Simulation summary

Within r2SCAN+rVV10, a top Ga atom (originally bonded to 6 F) carrying 1 Cl (the surface has 1 F fewer) on sixfold-coordinated site on GaF3(01-12) (in-plane supercell area: 2.01 nm2) is found to have a Bader charge of the Ga atom of 2.10 e, an outward displacement of the Ga atom of 0.05 Å, a length of the Ga atom's shortest bond to the surface of 1.93 Å and a number of the Ga atom's remaining bonds to the surface of 5.
A top Ga atom (originally bonded to 3 F and 2 O) carrying 2 CH3 (the surface has 2 F fewer) on fluorinated β-Ga2O3(010) with 11.6 F/nm² (in-plane supercell area: 1.37 nm2) was studied in r2SCAN+rVV10 (remark: a state may be metastable; the surface is metastable, as it has a lower form), where its Bader charge of the Ga atom equals 1.50 e, its total Bader charge of the ligands equals -0.64 e, its outward displacement of the Ga atom equals 2.49 Å, its length of the Ga atom's shortest bond to the surface equals 2.05 Å and its number of the Ga atom's remaining bonds to the surface equals 2.